Calculated properties

SevenNet-0 (machine-learned potential) run on In5P3As2 (I-4m2) finished: G_Hill = 24.55 GPa, Young's modulus (Voigt–Reuss–Hill average) = 63.73 GPa, C11 = 90.00 GPa, C12 = 33.45 GPa, C13 = 38.38 GPa, C33 = 73.36 GPa